Calculated properties

Q: What does LAK on r2SCAN geometries give for a Ga atom (neighbours O at 1.84, 1.86 and 1.89 Å; H at 1.58 Å; nearest metal Ga at 2.77 Å; 1.58 Å from the defect) at an O vacancy with one H 2.4 Å away (charge -1; as H on metal; the missing O was bonded to 2 Ga and 1 Zn; the metals nearest to the vacant site are Ga at 1.5 Å, Zn at 1.7 Å, Ga at 2.1 Å, Ga at 2.6 Å and Ga at 2.9 Å) in amorphous Ga-Zn oxide (Ga:Zn = 5:1) (remark: such values missed their lab check; a learned potential made the glass; metals trap two of the electrons)?
A: The quadrupole coupling C_Q of ⁷¹Ga is 13.0 MHz and the field-gradient asymmetry η is 0.43.